DFT results

* amorphous TiO2 with 4.1 OH per nm², (cyclopentadienyl)trimethoxohafnium adsorbed, 1.46 nm² cell: r²SCAN+rVV10 (remark: one patch of a glass that a learned potential made) adsorption-induced change in cell dipole moment, positive with the positive end outward 0.68 e Å, vibrational zero-point term in the adsorption energy 0.16 eV, harmonic adsorption entropy at 250 °C and 1 bar -306 J/(mol K)
* bare (110) face of NiAl, HfCl4 adsorbed, 0.92 nm² supercell: r²SCAN+rVV10 adsorption-induced change in cell dipole moment, positive with the positive end outward -0.02 e Å, Φ(with adsorbate) − Φ(without adsorbate) 0.03 eV, vibrational zero-point term in the adsorption energy 0.01 eV, harmonic adsorption entropy at 250 °C and 1 bar -170 J/(mol K)
* clean copper (100) surface, aniline adsorbed, 1.01 nm² supercell: r²SCAN+rVV10 adsorption-induced change in cell dipole moment, positive with the positive end outward 0.77 e Å, Φ(with adsorbate) − Φ(without adsorbate) -1.41 eV, vibrational zero-point term in the adsorption energy -0.03 eV, harmonic adsorption entropy at 250 °C and 1 bar -182 J/(mol K)
* a-Ta2O5 (4.7 OH/nm²), bis(acetylacetonato)dicarbonylruthenium adsorbed, 1.27 nm² supercell: r²SCAN+rVV10 (remark: crowded by its periodic images; one patch of a glass that a learned potential made; the slab has a lower form) adsorption-induced change in cell dipole moment, positive with the positive end outward -0.10 e Å, vibrational zero-point term in the adsorption energy 0.08 eV, harmonic adsorption entropy at 250 °C and 1 bar -257 J/(mol K)
* a-SiO2 (4.1 OH/nm²), triisobutylaluminium adsorbed, 1.45 nm² supercell: r²SCAN+rVV10 (remark: one patch of a glass that a learned potential made; the slab has a lower form) adsorption-induced change in cell dipole moment, positive with the positive end outward -0.41 e Å, vibrational zero-point term in the adsorption energy 0.03 eV, harmonic adsorption entropy at 250 °C and 1 bar -220 J/(mol K)
* TiN(111) capped by 1 ML O in the next-layer N positions, with one in three O bearing H, bis(cyclopentadienyl)ruthenium adsorbed, 0.93 nm² supercell: r²SCAN+rVV10 adsorption-induced change in cell dipole moment, positive with the positive end outward 0.04 e Å, Φ(with adsorbate) − Φ(without adsorbate) -0.08 eV, vibrational zero-point term in the adsorption energy 0.04 eV, harmonic adsorption entropy at 250 °C and 1 bar -166 J/(mol K)
* clean cobalt (0001) surface, trimethylaluminium adsorbed, 0.84 nm² supercell: r²SCAN+rVV10 (remark: a lower, reacted state exists; the adsorbed molecule has a nearly broken bond) adsorption-induced change in cell dipole moment, positive with the positive end outward 0.32 e Å, Φ(with adsorbate) − Φ(without adsorbate) -0.69 eV, vibrational zero-point term in the adsorption energy 0.00 eV, harmonic adsorption entropy at 250 °C and 1 bar -185 J/(mol K)
* a-Al2O3 (7.2 OH/nm²), H2O adsorbed on a full inhibitor layer of acetic acid (bound by AcOH + OH* → C2H3O2* + H2O; 5.4 per nm²), 1.11 nm² supercell: r²SCAN+rVV10 (remark: one patch of a glass that a learned potential made; the slab has a lower form) adsorption-induced change in cell dipole moment, positive with the positive end outward -0.24 e Å, vibrational zero-point term in the adsorption energy 0.12 eV, harmonic adsorption entropy at 250 °C and 1 bar -169 J/(mol K)